Computed values

Within rev-vdW-DF2, SiH₄ adsorbed on Si-terminated NbSi₂(101̄2) precovered with 6.5 Br per nm² (lateral cell area: 1.53 nm²) (remark: the surface itself rearranges) is found to have an adsorbate net charge from Bader charge analysis of -0.01 e, a ΔWF on adsorption of 0.01 eV and a highest harmonic wavenumber of the adsorbate of 2192 cm⁻¹.
Within rev-vdW-DF2//r2SCAN+rVV10, the reaction O-H* + Si2H6 → O-SiH3* + SiH4 (first ligand exchange) on hydroxylated m-HfO₂(1̄11) with 2.3 terminal and 2.3 bridging OH per nm² (lateral cell size 1.31 nm²) (remark: not checked against measurements) is found to have a binding energy of the reactant to the surface (negative if bound) of -0.65 eV, an energy of reaction ΔE_r (reactants and products both separated) of -1.11 eV, a net energy change from isolated reactants to isolated products at the most favorable site examined of -1.06 eV, a reaction energy from isolated reactants to adsorbed products (before desorption) of -1.48 eV and a desorption energy of the gas-phase product of 0.37 eV.
Within rev-vdW-DF2, the band of the O-H stretch of weakly hydrogen-bonded OH bonded to Hf and Si (one mode per cell) at the reacting site after the step O-Hf(OMe)3* + H2S → O-Hf(OMe)2(SH)* + MeOH (earlier: Hf(OMe)4 monomer binds at O-H and loses OMe as MeOH) on alpha-cristobalite SiO₂ (101) surface carrying 4.9 × 10¹⁴ single silanols/cm² (A_cell = 1.6 nm²) (remark: the product may have lower forms) is found to have a mean bond length ⟨r⟩ of the stretching bonds of 0.985 angstrom.
Within optB88-vdW on rev-vdW-DF2 geometries, an ordered monolayer of the thiol C11H24OS (R-SH → RS* + ½ H2, R = 11-hydroxyundecyl) on (111) face of bare iridium (5.24 × 10¹⁴ molecules/cm², 1 per cell) (remark: not checked against measurements; noisy by about 0.05 eV) is found to have a φ (uncoated substrate) of 5.77 eV.
Ruddlesden-Popper Sr5Ti4O13 with 1 La for Sr and 1 Al for Ti in 2 formula units (lowest arrangement found, stress-free, space group C2, the ideal Ruddlesden-Popper cell's axes a ≤ b) was studied in PBEsol on r2SCAN+rVV10 geometries (remark: not checked against measurements), where its mean Z*_aa(Sr) equals 2.47 e, its average Born dynamical charge of Sr along b equals 2.49 e, its mean cc component of the Born effective charge tensor of Sr equals 2.70 e, its mean Z*_aa(La) equals 4.38 e, its average Born dynamical charge of La along b equals 4.12 e and its mean cc component of the Born effective charge tensor of La equals 4.03 e.
Within DD-r2SCAN, Ni on B's site in BN (F-43m) (net spin 3 μB at charge 0 and 2 μB at charge -1) is found to have a ΔQ (0/-1) of 0.74 amu^½ Å and a largest shift in atomic position between the relaxed 0 and -1 charge states of 0.09 angstrom.
Within optB88-vdW//rev-vdW-DF2, atomic H adsorbed on Ru(10-15) precovered with 2.2 tmm per nm² (1.35 nm² cell, tmm: trimethylenemethane) (remark: the same calculation in rev-vdW-DF2 missed its lab check on clean surfaces; the layer rearranges into a lower form than its reference; the layer has a lower arrangement that the search missed; the search may have missed a lower arrangement of the layer) is found to have a formation energy w.r.t. H₂ gas of -0.63 eV and a ΔE_ads relative to the clean surface (positive = weaker adsorption) of -0.02 eV.
A Cd_Al center in 2H-AlN (charge 0, spin 1/2, about C3v symmetry, nucleus: Cd with 4 N at 2.12 to 2.26 Å, part of the defect, 2.26 Å from the atom with the most spin) was studied in r2SCAN on HSE06 geometries, where its ∫(ρ↑ − ρ↓) dV over the atom's Voronoi cell equals 0.056 electrons.
Within LAK on r2SCAN geometries, an In atom (neighbours O at 2.03, 2.19, 2.24, 2.31 and 2.39 Å; nearest metal Ga at 3.26 Å; 1.79 Å from the defect) at an O vacancy with one H 4.0 Å away (charge 0; as H on metal; the missing O was bonded to 3 In and 1 Ga; the metals nearest to the vacant site are In at 1.8 Å, In at 1.9 Å, In at 2.5 Å, In at 3.3 Å and In at 3.4 Å) in amorphous mixed oxide of indium, gallium and zinc in the atomic proportions 4:1:1 (remark: a learned potential made the glass; it may ionize in a larger cell; this form is never the stable one in HSE06) is found to have an integrated s spin density within the atom's PAW sphere of 0.056 electrons, a p-electron spin moment of the atom within its PAW sphere of 0.045 electrons and an on-site d spin population (PAW sphere) of 0.006 electrons.
Within r2SCAN meta-GGA, AlSb (F-43m) with Sn replacing 1.56% of the Al atoms (2.7×10²⁰ cm⁻³) (periodic dopant array, charge state q = 0, cell fixed to the undoped r2SCAN+rVV10 lattice, no SOC) (remark: not checked against measurements; one dopant per cell can't show mixed charge states) is found to have a number of delocalized host-band carriers per dopant atom of 0.00.
A Cl atom (in Cl3MoO; bonded to Mo, and to 2 Rh of the surface) of the adsorbed product of the step MoOCl4 → MoOCl3* + Cl* on bare Rh(111) (coverage 1.01 per nm²) was studied in PBEsol ΔSCF on r2SCAN+rVV10 geometries (remark: its lab check passed, but had no case like this; the product may have lower forms), where its Cl 2p3/2 core-level binding energy relative to E_F (calibrated against one experimental peak) equals 198.68 eV.
A surface O atom (bonded to 2 H and Ga; donating 2 H bonds to O; level with the adsorbate-free surface's top heavy atom; one of 2 alike) beside the adsorbed product of the step O-H* + ZnEt2 → O-ZnEt* + C2H6 on GaN(0001), with OH on three in four of the top Ga atoms and H2O on the rest (coverage 0.95 per nm²) was studied in PBEsol ΔSCF on r2SCAN+rVV10 geometries (remark: its lab check passed, but had no case like this; the slab has an unscreened polarization field; the surface is metastable, as it has a lower form; the slab's own field lowers the top's lines by roughly 0.2 eV against the substrate's; the product may have lower forms), where its binding energy E_b of the oxygen 1s level with respect to the vacuum level of the surface without adsorbates (calibrated to one measured line) equals 538.05 eV.
Within r2SCAN on HSE06 geometries, the Sc_Hf-N_O associate in ordered Hf₀.₅Zr₀.₅O₂ (Pc, monoclinic) (polar orthorhombic phase, Hf and Zr in alternate (001) planes, charge +1, spin 1/2, on the O site with 2 Hf and 1 Zr at a mean 2.11 Å, about C1 symmetry, nucleus: Hf with 7 O at 2.08 to 2.29 Å, 3.1 Å from the atom with the most spin) is found to have a ∫(ρ↑ − ρ↓) dV over the atom's Voronoi cell of 0.009 electrons.
Within HSE06 hybrid DFT, Ge on P's site in InAlP2 (P-4m2) (remark: not checked against measurements) is found to have a FWHM at 300 K of the luminescence from electron capture by a centre of charge 0 of 0.31 eV.
Within DD-r2SCAN, the Si_Ga-N_O associate in Ga1 In1 O4 Zn1 (P2/m, monoclinic) (cation-ordered structure, O site coordinated by 2 Ga + 2 Zn (mean distance 2.03 Å), total magnetic moment 1 μB for q = +1 and 0 μB for q = 0) (remark: such barriers missed their lab check, and real ones can be far lower) is found to have a classical activation energy for electron capture at charge +1, from the CC diagram of 0.07 eV, an electron capture barrier from Marcus theory (initial charge state +1) of 0.07 eV, a classical barrier to hole trapping by the defect in charge state 0, from configuration-coordinate curves of 0.31 eV and an E_b (Marcus), hole capture, q = 0 of 0.16 eV.
Within r2SCAN meta-GGA, a Cd_Ga center in beta-Ga₂O₃ (octahedrally coordinated Ga site, q = -1) is found to have a smallest eigenvalue of the on-site force-constant matrix of Cd of 9.2 eV/Å², an on-site IFC of Cd (intermediate axis) of 15.8 eV/Å² and an on-site force constant of Cd along the stiffest direction of 17.4 eV/Å².